MS-PBEl predicts that MoRu8 (I4/mmm) (remark: doubtful: it includes the strain energy of another functional's geometry) has a formation energy of 0.1 eV/atom.
DFT-HSE06 gives tetragonal NiCo2Fe (I-4m2) (-1.6% biaxial strain in the (001) plane) a magnetic moment of 1.8 μB/atom.